Simulation summary

1. monoclinic SrSnHgO2Br2 [Cm, monoclinic]: r2SCAN effective mass of electrons 0.86 m_e
2. cubic Zn4SnSiO8 [F-43m, cubic]: PBEsol bulk elastic modulus 176 GPa
3. Ta2NbW3 [Cmmm]: PBEsol (remark: without LO-TO splitting) highest Γ-point phonon frequency 222 cm^-1
4. monoclinic Mg2ZnO3 [Cc, monoclinic]: r2SCAN formation energy per atom -2.43 eV per atom
5. ZrSe2 [P21/m]: PBEsol Hill-averaged shear modulus G_H 32.12 GPa, aggregate Young's modulus Y (VRH) 83.41 GPa, Poisson's ratio (Hill) 0.298, longitudinal wave speed c_L in a polycrystal 4.274 km s⁻¹, polycrystalline transverse sound velocity 2.292 km s⁻¹
6. rhombohedral Na2Li2CaP2 [R-3m, rhombohedral], at the lattice parameters of Na2Li2SrP2: M05-2X theoretical band gap 3.53 eV
7. monoclinic CaSn2O5 [C2/c, monoclinic]: r²SCAN+D3(BJ)-ATM effective mass of electrons 0.32 m_e
8. rhombohedral CaZrP2 [R-3m, rhombohedral]: PET-OMAD-S (machine-learned potential) C44 69.04 GPa, Poisson's ratio (Hill) 0.238, longitudinal wave speed c_L in a polycrystal 6.259 km s⁻¹, polycrystalline transverse sound velocity 3.668 km s⁻¹, Debye temperature from elastic constants 442.3 K